Q: What does PBEsol + harmonic transition-state theory on rescaled r²SCAN geometries and vibrations give for an extra Cl atom in amorphous WN (mean over cells, no tunneling) (remark: not checked against measurements; a most stable site has a host atom moved to another place, and a lower one may have been missed; the glass itself settled at a site, which makes this unsure; leaves out a cell with no converged saddle; for H in metallic glasses such barriers are mostly above the measured ones; a learned potential made the glass; may be off by several orders of magnitude)?
A: The log10 of the diffusivity in m²/s (25 °C) is -85.9, the log10 of the diffusivity in m²/s (100 °C) is -70.0 and the log10 of the diffusivity in m²/s (400 °C) is -41.8.